[LDA] NbV2N3 (P-6, No. 174), +0.75% (0001) biaxial strain: electronic DOS in a window of about ±0.2 eV centered on the Fermi energy = 0.268 states/eV per atom, E_strained − E_unstrained = 2.274 meV/atom, mean in-plane stress (negative in compression) = 5.322 GPa
[PW91] CoMnLa2Si2 (P-4m2, No. 115), +1% (001) biaxial strain: electronic DOS in a window of about ±0.2 eV centered on the Fermi energy = 0.899 states/eV per atom, spin polarisation in the vicinity of the Fermi level = -33.09 %, maximum local spin moment = 1.035 μ_B
[optB86b-vdW] Mn3W3B4 (Amm2, No. 38), uniaxially strained by +3% along [001], zero transverse strain: electronic DOS in a window of about ±0.2 eV centered on the Fermi energy = 0.569 states/eV per atom, spin polarisation in the vicinity of the Fermi level = 14.65 %, maximum local spin moment = 2.026 μ_B
[PBEsol] Cr3TaSi4 (R3, No. 146), +3% uniaxial strain parallel to [0001]: electronic DOS in a window of about ±0.2 eV centered on the Fermi energy = 0.909 states/eV per atom, E_strained − E_unstrained = 10.23 meV/atom, uniaxial stress (tension positive) = 8.516 GPa
[PBEsol] Fe5Co4Pd (P4/mmm), -0.5% biaxial strain in the (001) plane: electronic DOS in a window of about ±0.2 eV centered on the Fermi energy = 0.749 states/eV per atom, spin polarisation in the vicinity of the Fermi level = -63.74 %, maximum local spin moment = 2.835 μ_B, E_strained − E_unstrained = 0.445 meV/atom, mean in-plane stress (negative in compression) = -1.074 GPa
[optB88-vdW] Ta2CN (P-6m2, No. 187): electronic DOS in a window of about ±0.2 eV centered on the Fermi energy = 0.517 states/eV per atom, mean Fermi velocity ⟨vF⟩ = 3.912 10⁵ m/s
[LDA] Ni2SrAs2 (I4/mmm, No. 139), +3% (001) biaxial strain, out-of-plane dimension fixed: electronic DOS in a window of about ±0.2 eV centered on the Fermi energy = 0.638 states/eV per atom
[LDA] AuSmSi (P4/nmm, No. 129): electronic DOS in a window of about ±0.2 eV centered on the Fermi energy = 2.034 states/eV per atom, spin polarisation in the vicinity of the Fermi level = 65.10 %, maximum local spin moment = 6.004 μ_B
[LDA] CoMnS2 (R-3m, No. 166), -2% uniaxial strain parallel to [0001]: electronic DOS in a window of about ±0.2 eV centered on the Fermi energy = 0.781 states/eV per atom, mean Fermi velocity ⟨vF⟩ = 3.047 10⁵ m/s, spin polarisation in the vicinity of the Fermi level = -42.11 %, maximum local spin moment = 3.609 μ_B
[LDA] Ti3PtSi4 (Pm), +1.6% biaxial strain in the (001) plane: electronic DOS in a window of about ±0.2 eV centered on the Fermi energy = 0.672 states/eV per atom
[PBE] tungsten phosphide (P-6m2, No. 187): electronic DOS in a window of about ±0.2 eV centered on the Fermi energy = 0.398 states/eV per atom, mean Fermi velocity ⟨vF⟩ = 6.596 10⁵ m/s
[r2SCAN] ReHfS2Se2 (P-6m2, No. 187): electronic DOS in a window of about ±0.2 eV centered on the Fermi energy = 0.384 states/eV per atom
[PBEsol] NdOCl (P4/nmm), on the lattice of NdOBr: electronic DOS in a window of about ±0.2 eV centered on the Fermi energy = 1.904 states/eV per atom, spin polarisation in the vicinity of the Fermi level = 100 %, maximum local spin moment = 2.864 μ_B
[rev-vdW-DF2] cesium-I: electronic DOS in a window of about ±0.2 eV centered on the Fermi energy = 1.266 states/eV per atom, mean Fermi velocity ⟨vF⟩ = 5.272 10⁵ m/s
[PBEsol] CuCdInO3 (P3m1), at 10 GPa: electronic DOS in a window of about ±0.2 eV centered on the Fermi energy = 0.291 states/eV per atom
[MS2] rock-salt LaSe (Fm-3m): electronic DOS in a window of about ±0.2 eV centered on the Fermi energy = 0.580 states/eV per atom, mean Fermi velocity ⟨vF⟩ = 7.122 10⁵ m/s